Calculated properties

| Compound | Symmetry | System | Theory | Remark | Result |
|---|---|---|---|---|---|
| the transition state of the gas-phase protolysis MoO2I2 + (CH3)3CNH2 → MoO2((CH3)3CNH)I + HI | - | singlet path | ωB97X-D3(BJ) | - | length of the breaking Mo–I bond 4.14 Å; MBO of the breaking Mo–I bond 0.08; length of the breaking H–N bond 1.34 Å; MBO of the breaking H–N bond 0.31; Mo-N distance (forming bond) 2.01 Å; Mayer bond order (MBO) of the Mo–N bond being formed 0.79 |
| hydroxylated α-Al2O3(0001), with 5.1 terminal OH and 5.1 bridging OH per nm² | - | surface O atom (bonded to H and Al, and to Zr of the adsorbate; 0.1 Å below the adsorbate-free surface's top heavy atom) beside the adsorbed product of the step O-H* + ZrCp(NMe2)3 → O-Zr(C5H5)(NMe2)2* + HNMe2, coverage 0.73 per nm² | r²SCAN ΔSCF on r²SCAN+rVV10 geometries | its lab check passed, but had no case like this; the product may have lower forms | O 1s core-level binding energy (CLBE, from the surface's pre-adsorption vacuum level, aligned to one measured peak) 538.76 eV; ΔEB(O 1s) relative to the substrate line 2.24 eV; O 1s XPS shift due to initial-state effects, measured from the substrate's own peak 1.89 eV; final-state component of the O 1s CLS (referenced to the substrate line) 0.35 eV |
| amorphous gallium-zinc oxide (2:1 Ga:Zn) | - | Ga atom (bonded to 4 O; 3.61 Å from the defect) at interstitial H (charge -1; as a hydroxyl; nearest metals Ga at 2.4 Å, Ga at 2.5 Å, Ga at 2.6 Å, Ga at 2.8 Å and Zn at 3.0 Å) | DFT (r2SCAN) | not checked against measurements; a learned potential made the glass; metals trap two of the electrons; includes a lasting rearrangement of the glass; without the cell's charged background, about 0.2 eV higher per unit of positive charge; with the core hole its sign may differ | Ga 1s BE shift (initial state only) vs. mean Ga BE of the defect-free film 0.43 eV; initial-state Ga 1s core-level binding energy shift relative to the same atom in the defect-free structure 0.00 eV |
| Ga2O3 with an amorphous structure | - | O atom (bonded to 3 Ga; 2.84 Å from the defect) at an O vacancy (charge +2; the missing O was bonded to 3 Ga; nearest metals Ga at 2.2 Å, Ga at 2.5 Å, Ga at 2.5 Å, Ga at 3.0 Å and Ga at 3.6 Å) | LAK on r²SCAN geometries | such values missed their lab check; a learned potential made the glass | oxygen-17 quadrupolar coupling C_Q 6.10 MHz |
| amorphous phase of In-Ga-Zn-O with 2:3:1 cation stoichiometry | - | Ga atom (bonded to 5 O; to 4 O without the defect; 3.71 Å from the defect) at an O vacancy (charge +2; the missing O was bonded to 2 In, 1 Ga and 1 Zn; nearest metals In at 2.3 Å, Zn at 2.3 Å, In at 2.9 Å, Ga at 2.9 Å and Ga at 3.4 Å) | HSE06 on r²SCAN geometries | such values missed their lab check; a learned potential made the glass | ⁷¹Ga quadrupole coupling constant (C_Q) 8.5 MHz |
| (001) facet of monoclinic HfO2 hydroxylated to 7.6 bridging OH sites per nm² | - | band of the antisymmetric Hf-O stretch of O bonded to three Hf (mixed with the skeletal bend at Hf bonded to three Cl and three O; the lower in wavenumber of 2 such; one mode per cell) at the reacting site before the step O-H* + O-HfCl3* → (O)2HfCl2* + HCl (earlier: HfCl4 binds at O-H and loses Cl as HCl; one surface proton had also moved), computational cell 1.1 nm² in area | DFT (PBEsol) | not checked against measurements; less sure, as it couples to atoms that were held | absolute IR intensity A per cell (E-field perpendicular to the surface) 12 km/mol |
| acid ionization of [Ga(C10H13N2O8)(H2O)] to [Ga(C10H12N2O8)]⁻ and H⁺ with loss of H2O in aqueous solution | - | ligand, in any protonation state: ethylenediaminetetraacetate | ωB97M-V/SMD//B3LYP-D4 with no outer waters and a literature proton hydration energy | this method missed its lab check; the method's mean absolute error on like measurements is 4.1 log units | −log Ka at 25 °C -5.1; standard Gibbs free energy change for the reaction at 25 °C -29.1 kJ/mol |
| bare Ni(111) substrate | - | ordered monolayer of the carboxylic acid C13H23F3O2 (R-COOH → RCOO* + ½ H2, R = 12,12,12-trifluorododecyl), 3.85 molecules per square nanometre, with 1 in the computational cell | BEEF-vdW on rev-vdW-DF2 geometries | not checked against measurements; uncertain by about 0.2 μB | spin moment of the ferromagnetic slab after coating minus that before 0.1 μB per molecule |
| amorphous indium-gallium oxide (1:2 In:Ga) | - | O atom (bonded to 3 In and 1 Ga; 3.76 Å from the defect) at an O vacancy (charge +2; the missing O was bonded to 1 In and 2 Ga; nearest metals In at 2.1 Å, Ga at 2.2 Å, Ga at 2.4 Å, Ga at 3.0 Å and Ga at 3.7 Å) | LAK on r²SCAN geometries | such values missed their lab check; a learned potential made the glass; includes a lasting rearrangement of the glass | oxygen-17 quadrupolar coupling C_Q 1.93 MHz |
| Mo3Si | Pm-3n, no. 223 | vanadium interstitial migration | DFT (r2SCAN) | - | QTAIM (Bader) net atomic charge of V at the saddle point 0.41 e; transition-state vanadium magnetic moment 0 μB; V_rel (saddle point) 20.7 Å3; d_min(V-Mo) at the TS 1.99 Å; d_min(V-Si) at the TS 2.28 Å |
| AlAs (F-43m) with Se on 6.25% of the As sites (1.4×10²¹ cm⁻³) | - | periodic array of neutral dopants, at the undoped r2SCAN lattice, no spin-orbit coupling | LAK on r²SCAN geometries | not checked against measurements | EF − EC (rigid-band approximation, undoped host at the same electron concentration) 0.445 eV; g(EF) of the undoped host in the rigid-band model at equal electron concentration 5.6e+21 per eV per cm³ |
| Si-I | - | (B_Si–Cr_i) defect complex, μ_tot(q = +1) = 4 μB, μ_tot(q = 0) = 5 μB | DD-r²SCAN | such barriers missed their lab check, and real ones can be far lower | Marcus barrier for hole capture in charge state 0 0.02 eV |